DFT results

r²SCAN gives Ti3B4O6N4 (space group P312) a cell volume per atom of 11.0 Å³ per atom.